Computed values

formula  space group  theory  lowest optical phonon at the zone centre (negative if imaginary) [cm⁻¹]
hexagonal NbNi₂Al  P6₃/mmc  DFT (PBEsol)  118.4
monoclinic V₂CuGa  P2₁/m  PET-OMat-S (machine-learned potential)  70.70
hexagonal Hf₂ZnC  P6₃/mmc  PET-MAD-S 1.6 (machine-learned potential)  38.39
triclinic ordered ReS₁.₅Se₀.₅  P1̄  MACE-MPA-0+D3(BJ) (machine-learned potential)  98.79